DFT results

HSE06 predicts that the point defect C_O in HfO2 (Pca21, #29) (charge +1, spin 1/2, on the O site with 4 Hf at a mean 2.18 Å, about C1 symmetry, nucleus: Hf with 6 O at 2.02 to 2.35 Å and 1 C at 2.51 Å, 2.51 Å from the atom with the most spin) (remark: the electron may be partly the host's own; the isotropic part lacks core polarization) has a smallest-magnitude principal value of the ¹⁷⁷Hf hyperfine tensor of 21.5 MHz, an intermediate-magnitude principal value of the ¹⁷⁷Hf hyperfine tensor of 22.4 MHz and a ¹⁷⁷Hf principal hyperfine coupling constant (largest in magnitude) of 42.8 MHz.